| Crystal | Case | Theory | Remark | Result |
|---|---|---|---|---|
| TaSi$_2$(10$\bar{1}$2) surface reaction SiCl$_4$* → SiCl$_3$* + Cl* (Si-terminated slab, 11.8 at./nm² of preadsorbed Si) | slab area 1.53 × 10⁻¹⁴ cm² per cell | harmonic transition-state theory on RPBE//rev-vdW-DF2 | DFT didn't follow the whole path; may be too fast, as any rise to the separated fragments isn't counted | log₁₀ of the surface reaction probability per collision from the gas phase at 300 °C -12.0 |
| the reaction Rh(acac)(CO)2* → Rh(CH3C(O)CHC(CH2)O)(CO)2* + H* on Rh(111) precovered with 11.4 Al per nm² | 1.57 nm² cell, acac: acetylacetonate | harmonic transition-state theory on r2SCAN+rVV10//rev-vdW-DF2 | the same calculation in rev-vdW-DF2 missed its lab check on clean surfaces' barriers; the layer has a lower arrangement that the search missed; the surface itself rearranges; the search may have missed a lower arrangement of the layer; the slab's lower magnetic state isn't used; may be too fast, as any rise to the separated fragments isn't counted; further bonds break past the saddle | log₁₀ of the surface reaction probability per collision from the gas phase at 300 °C 0.0 |
| the reaction Ir(EtCp)(chd)* → Ir(chd)* + (EtCp)* on Ir(211) precovered with 1.6 (EtCp) per nm² | 1.82 nm² cell, chd: 1,3-cyclohexadiene | harmonic transition-state theory on RPBE//rev-vdW-DF2 | the barrier may be far too high, as the path may not begin at the reactant's lowest pose; may be too fast, as any rise to the separated fragments isn't counted | log10 of the reactive uptake coefficient at 300 °C, excluding site blocking by the layer -26.4 |
| the reaction Ru(CH3)Cp(CO)2* → Ru(CH2)Cp(CO)2* + H* on Ru(0001) precovered with 7.5 CO per nm² | 1.59 nm² cell | harmonic transition-state theory on RPBE//rev-vdW-DF2 | may be too fast, as any rise to the separated fragments isn't counted | log10 of the reactive uptake coefficient at 300 °C, excluding site blocking by the layer -23.3 |
| decomposition of surface-bound CH$_3$CH$_2$OH to surface-bound CH$_3$CHOH and H on Mo(110) with 3.6 coadsorbed PF$_3$ per nm² | slab area 1.12 × 10⁻¹⁴ cm² per cell | harmonic transition-state theory on rev-vdW-DF2 | this method missed its lab check on clean surfaces' barriers; any barrier to entering the layer is left out | log10 of the reactive uptake coefficient at 300 °C, excluding site blocking by the layer -0.1 |
| Ni(CH$_2$CHCH$_2$)$_2$* → Ni(CH$_2$CHCH$_2$)(CH$_2$CHCH)* + H* on Al/Ni-terminated NiAl(110) with 2.1 preadsorbed CH$_2$CHCH$_2$ per nm² | slab area 0.94 × 10⁻¹⁴ cm² per cell | harmonic transition-state theory on r2SCAN+rVV10//rev-vdW-DF2 | the same calculation in rev-vdW-DF2 missed its lab check on clean surfaces' barriers; any barrier to entering the layer is left out; may be too fast, as any rise to the separated fragments isn't counted | log10 of the reactive uptake coefficient at 300 °C, excluding site blocking by the layer -2.2 |
| SiCl$_4$* → SiCl$_3$* + Cl* on Si-terminated C54-TiSi$_2$(111) with 5.9 I/nm² preadsorbed | slab area 1.36 × 10⁻¹⁴ cm² per cell | harmonic transition-state theory on RPBE//rev-vdW-DF2 | the layer has a lower arrangement that the search missed; the barrier may be too high, as the path starts above the reactants' lowest state; the layer rearranges into a higher form than its reference, and a lower one may exist; DFT didn't follow the whole path; may be too fast, as any rise to the separated fragments isn't counted | log10 of the reactive uptake coefficient at 300 °C, excluding site blocking by the layer -30.6 |
| adsorbed SiH$_3$N(CH$_3$)$_2$ → adsorbed SiH$_2$N(CH$_3$)$_2$ + adsorbed H on Co/Si-terminated CoSi(100) bearing 3.2 Me-amd ligands per nm² | 1.56 nm² cell, Me-amd: N,N'-dimethylacetamidinate | harmonic transition-state theory on optB88-vdW//rev-vdW-DF2 | the same calculation in rev-vdW-DF2 missed its lab check on clean surfaces' barriers; the layer has a lower arrangement that the search missed; any barrier to entering the layer is left out; may be too fast, as any rise to the separated fragments isn't counted | log10 of the reactive uptake coefficient at 300 °C, excluding site blocking by the layer -2.5 |